[r²SCAN on HSE06 geometries] m-zirconium(IV) oxide, complex formed by a Nb atom occupying a Zr lattice site and a Mg atom occupying a Zr lattice site, charge -2, spin 1/2, about C1 symmetry, nucleus: Zr with 7 O at 2.06 to 2.28 Å, 3.44 Å from the atom with the most spin (remark: hardly checked against measurements for such a metal; the isotropic part is numerically unsure by about 3 MHz; the isotropic part lacks core polarization; in a test radical the isotropic part was over 25% off the all-electron value): isotropic component of the ⁹¹Zr hyperfine tensor = -9.79 MHz
[r²SCAN on HSE06 geometries] hafnium zirconate (space group Pc), complex formed by a F atom occupying an O lattice site and a C atom occupying an O lattice site, polar orthorhombic phase, Hf and Zr in alternate (001) planes, charge 0, spin 1/2, on the O site with 1 Hf and 2 Zr at a mean 2.11 Å and the O site with 2 Hf and 2 Zr at a mean 2.19 Å, about C1 symmetry, nucleus: Zr with 6 O at 2.04 to 2.32 Å and 1 C at 2.22 Å, 2.22 Å from the atom with the most spin (remark: this charge is never the stable one; the isotropic part is numerically unsure by about 3 MHz; the isotropic part lacks core polarization; in a test radical the isotropic part was over 25% off the all-electron value): isotropic component of the ⁹¹Zr hyperfine tensor = -32.0 MHz